First-principles data

At the G₀W₀@r²SCAN (with r²SCAN's spin-orbit coupling added) level, BaYAgSe3 (Cmcm, no. 63) shows a calculated least direct gap by G0W0 with spin-orbit coupling of 2.74 eV and a calculated excess of the least direct gap over the band gap by G0W0 with spin-orbit coupling of 0.31 eV.

At the G₀W₀@r²SCAN (with r²SCAN's spin-orbit coupling added) level, RbTlHfSe3 (P21/m, no. 11) shows a calculated least direct gap by G0W0 with spin-orbit coupling of 2.06 eV and a calculated excess of the least direct gap over the band gap by G0W0 with spin-orbit coupling of 0.00 eV.

At the G₀W₀@r²SCAN (with r²SCAN's spin-orbit coupling added) level, Sr2SeS (R-3m) shows a calculated least direct gap by G0W0 with spin-orbit coupling of 4.59 eV and a calculated excess of the least direct gap over the band gap by G0W0 with spin-orbit coupling of 0.59 eV.

At the G₀W₀@r²SCAN (with r²SCAN's spin-orbit coupling added) level, BiScSe3 (Pnma, no. 62) shows a calculated least direct gap by G0W0 with spin-orbit coupling of 1.54 eV and a calculated excess of the least direct gap over the band gap by G0W0 with spin-orbit coupling of 0.06 eV.